Computed values

Compound	System	Theory	Remark	Total energy minus that of 0.5 rutile TiO₂ and 0.5 rutile GeO₂ combined [meV per formula unit]
superlattice of alternating rutile TiO₂ and GeO₂ layers in the (100) orientation	2:2 cation layers per repeat, no external stress	HSE06 on r2SCAN+rVV10 geometries	not checked against measurements	14.0
rutile TiO2 with 4 Ge for Ti in 8 formula units	one quasi-random cell, stress-free	r2SCAN+rVV10	not checked against measurements	71.1